DFT results

At the LAK on r2SCAN geometries level, an O atom (bonded to 2 In, 1 Ga and 1 Zn; 3.15 Å from the defect) at an O vacancy (charge +2; the missing O was bonded to 1 In and 2 Ga; nearest metals Ga at 1.9 Å, Ga at 2.2 Å, In at 2.3 Å, Zn at 2.8 Å and Zn at 2.9 Å) in amorphous-phase InGaZnO4 (remark: such values missed their lab check; a learned potential made the glass) shows a C_Q(¹⁷O) of -1.20 MHz.